Ir3Te8 (space group P2/m, no. 10) by vdW-DF-cx => atomic volume 25 Å³ per atom
BeSi3H6 (space group P-1, no. 2) by r²SCAN => atomic volume 16 Å³ per atom
orthorhombic InS, carriers: holes by HSE => hole mass mh along the lowest-mass direction with the HSE06 hybrid functional 0.31 m0, mh* in the heaviest direction (HSE06) 1.03 m0, assured hole DOS mass mdh calculated with the HSE06 hybrid functional 0.83 m0, hole Fermi surface complexity factor (HSE06) 2.2, assured p-type complexity factor at the HSE06 level 2.2, HSE06 minimum direct VB1–VB2 splitting near the VBM 0.60 eV
Li2Ca3O4 (10-17) surface (space group R-3m, no. 166) by r²SCAN => ionization energy 4.3 eV
Cd2PI (space group I-42d), (211) surface by r²SCAN+rVV10 => surface energy γ 0.5 J/m²
ScTc2SiC (110) surface (space group Cmcm, no. 63) by r²SCAN => work function 3.4 eV
PbLaCoRuO6 (space group Pc), temperature: 300 by Boltzmann equation in PET-MAD, on a structure that the potential relaxed and DFT didn't => average phonon linewidth as a percentage of frequency at 300 K from a BTE calculation with a machine learning potential (MLP) 8.63 %
V2SiO5 (space group Fddd, no. 70), temperature: 600 by HSE => four-phonon scattering fraction for heat-carrying phonons at 600 K (BTE, HSE06) 11.8 %, thermal-conductivity-weighted median phonon mean free path at 600 K from HSE06 BTE calculations 9.3 nm
Nb6V3O11 (space group C2, no. 5) by r²SCAN+DMFT at 600 K with no U on the anions, paramagnetic, at long wavelengths => n(ω→0) from DMFT 3.32
Sb4TeS5 (space group Pmn21, no. 31), start: r²SCAN, carriers: electrons by G0W0@r²SCAN, with spin-orbit coupling where it matters, averaged at 300 K, over all directions => ⟨me*⟩ (G₀W₀) 0.61 m0
BeScAlTiO6 (space group P21/c) by r²SCAN => density ρ 3.86 g/cm³, energy relative to the most stable decomposition products 17 meV per atom, cohesive energy (E_coh) 6.69 eV/atom
CaAl2GeO6 (space group P21/c), (110) surface by r²SCAN => ionization energy 7.3 eV
Os5PtB4 (space group P-6m2, no. 187) by r²SCAN => bulk modulus K 353 GPa
LaTe (space group P63/mmc) by r²SCAN+rVV10 => calculated band gap Eg 0.0 eV [experiment: LaTe (NaCl type, Fm-3m): band gap = 0 eV (a metal, no gap)]
RaBa3Ce4As8 (space group R-3m, no. 166) by r²SCAN+rVV10 => atomic volume 31 Å³ per atom
TaMo3 (001) surface (space group Immm, no. 71) by r²SCAN => surface energy γ 3.0 J/m²